ordered Cd0.5Hg0.5Te (P-6m2, No. 187) (at 1 GPa) was studied in LDA, where its cell volume per atom equals 31.9 Å^3/atom.
InGa4AlN6 (Cm) (-2% biaxial strain in the (010) plane) was studied in PET-OMat-S (machine-learned potential), where its cell volume per atom equals 11.9 Å^3/atom.
ordered In0.75Ga0.25Se0.5S0.5 (P3m1, No. 156) (at 6 GPa) was studied in PET-MAD-S 1.6+D3(BJ) (machine-learned potential), where its cell volume per atom equals 23.3 Å^3/atom.
Within revPBE, FeCoPt3Ni3 (P-4m2) is found to have a cell volume per atom of 13.3 Å^3/atom.